Calculated properties

Within r²SCAN, Al6MoO12 in R-3, no. 148 is found to have a calculated direct band gap of 2.830 eV.